Simulation summary

TiSi (Pnma), dissolved Ni, rich limits set by the pure elements or spontaneous vacancies, ignoring other compounds; optB86b-vdW on r²SCAN geometries (remark: the same calculation in r2SCAN missed its lab check; this route is in doubt); activation energy for Si-vacancy-mediated diffusion at equilibrium under Ti-rich conditions, referenced to the most stable site: 3.83 eV; Si-rich equilibrium activation enthalpy of diffusion via V_Si, with its most stable site as the zero of energy: 5.49 eV
orthorhombic RhSi (Pnma, no. 62), Ge in solid solution, chemical potentials bounded by the elemental phases or spontaneous vacancy formation, competing compounds not considered; PBEsol on r²SCAN geometries (remark: the same calculation in r2SCAN missed its lab check); activation energy for Si-vacancy-mediated diffusion at equilibrium under Rh-rich conditions, referenced to the most stable site: 2.47 eV; Si-rich equilibrium activation enthalpy of diffusion via V_Si, with its most stable site as the zero of energy: 4.24 eV